When Al₃B₂Li₅Te₁₀ (space group P1) is calculated with B3LYP, the calculated smallest valence-to-conduction band separation at the same k-point is 2.69 eV, the calculated band gap including spin-orbit coupling is 2.62 eV, the density is 3.71 g/cc and the energy relative to competing phases is 116 meV/atom.

We ran HSE on NbSiTaTe₄ (space group P2₁) and found that its calculated smallest valence-to-conduction band separation at the same k-point is 0.53 eV.